At the LDA+SOC level, LaPd₂Al in R3̄m, No. 166 shows a N(E) within ~0.2 eV of E_F of 0.574 states/eV per atom and an average band velocity magnitude at E_F of 5.077 10⁵ m/s.
According to DFT-LDA, Zr₃Zn in Pm3̄m, No. 221 has a N(E) within ~0.2 eV of E_F of 0.871 states/eV per atom.
According to r2SCAN meta-GGA, PbCdSn₂Se₄ in C2/m, No. 12 has a ΔH_f of -0.5 eV/atom.
According to HSE06 hybrid DFT, La₃FeBi in R3m, No. 160 (+2% biaxial strain in the (0001) plane) (remark: without LO-TO splitting) has a highest-frequency Γ mode without LO–TO splitting of 138 cm⁻¹.
According to EAM (force field), TiCo₂Ni in P4/mmm, No. 123 has a B_0 of 146 GPa.
At the DFT (PBEsol) level, cubic Mn₂FeGa (-2% biaxial strain in the (001) plane) (remark: doubtful) shows an average volume per atom of 11 Å³ per atom.
At the r2SCAN+SOC level, Ca6PtAg in Amm2 (+2.25% uniaxial strain along [010]) shows a N(E) within ~0.2 eV of E_F of 0.678 states/eV per atom, an E_strained − E_unstrained of 1.270 meV/atom and a σ_uniaxial (tensile > 0) of 0.599 GPa.
According to HISS, LaPtAsO₆ in P312, No. 149 has a softest optical mode frequency at q = 0 (negative if unstable) of 122.5 cm⁻¹.
At the HSE06 hybrid DFT level, α-dilithium oxide shows a calculated band gap of 6.6 eV. As measured, it has a band gap of 8.0 eV (single crystal).
At the r2SCAN meta-GGA level, MgCdZnSeS2 in C2 shows a conduction-band effective mass of 0.19 m₀.
At the r2SCAN+rVV10 level, InGa4P3As2 in R3m (+1.5% uniaxial strain along [11-20]) shows an average volume per atom of 22 Å³ per atom.
At the DFT (PBEsol) level, Ti₈In in I4/mmm, No. 139 shows a B_0 of 115 GPa.
According to DFT (PBEsol), NaGe₂H₃O₅ in P1, No. 1 has a ΔH_f of -1.2 eV/atom.
According to HSE06 hybrid DFT, Mg2Ge4Te2SSe3 in Cm has a calculated minimum vertical band gap of 0.639 eV.
According to PET-MAD-S 1.6+D3(BJ) (machine-learned potential), L21 TaFe₂Al has an average volume per atom of 12 Å³ per atom.
According to BEEF-vdW, Cd2SnSiAs4 in I-42m (+1.2% uniaxial strain along [100]) has an average volume per atom of 28 Å³ per atom.
At the DFT (PBEsol) level, In5As4Sb in R3m (remark: without LO-TO splitting) shows a highest-frequency Γ mode without LO–TO splitting of 216 cm⁻¹.
According to HISS, YScAs₂O₈ in I4̄m2, No. 119 has a calculated band gap of 7.3 eV.
According to MACE-MPA-0 (machine-learned potential), ScGaAl in P4/nmm, No. 129 has a ΔH_f of -0.5 eV/atom.
According to PET-OMAD-S (machine-learned potential), α-PbO2-type magnesium dihydride (started as Pbcn) has a ΔH_f of -0.2 eV/atom. In the lab, MgH2 (P42/mnm) shows a formation enthalpy of -75.3 kJ/mol (298.15 K).
According to DFT (PBEsol), MgZrRuRh in P4mm has a room-temperature resistivity of 8 micro-ohm cm.
According to PET-OMAD-S (machine-learned potential), Zr2PdN in R3m has a G_Hill of 54.17 GPa, an E_VRH of 146.0 GPa, a second-order elastic constant C11 of 230.9 GPa, a second-order elastic constant C12 of 112.2 GPa, a second-order elastic constant C13 of 122.7 GPa and a second-order elastic constant C33 of 269.7 GPa.
According to HSE06+D3(BJ), Sn₂Pt₂S₆TeSe in Cm, No. 8 has a harmonic average of the effective mass of holes over crystal directions of 0.473 m₀, a G_Hill of 32.16 GPa, an E_VRH of 79.49 GPa, a highest Gamma-point phonon wavenumber of the calculated cell of 356.9 cm⁻¹, a ΔH_mix relative to SnPtS₃Se (Pm) and SnPtS₃Te (Pm) of 2.016 meV/atom and a Poisson's ratio ν_H in the Hill approximation of 0.236.
According to r2SCAN meta-GGA, LiZn2GaS4 in I-42m has a calculated band gap of 3.1 eV.